Calculations on the reaction OH* + OctPO3H2 → C8H18O3P* + H2O (OctPO3H2 = octylphosphonic acid) on SiOCH, modeled as methylated amorphous SiO<sub>2</sub> with 2.8 Si-CH<sub>3</sub> and 1.4 OH per nm² (2.90 nm² cell, gas at 10 Pa) with transition-state theory on ωB97M-V//r2SCAN+rVV10 (remark: not checked against measurements; one patch of a glass that a learned potential made; the slab may have a lower form) yield an E<sub>A</sub> (Arrhenius) for volatile product desorption at 250 °C of 0.38 eV and a log10 k in s⁻¹ for the product desorption step at 250 °C of 11.5.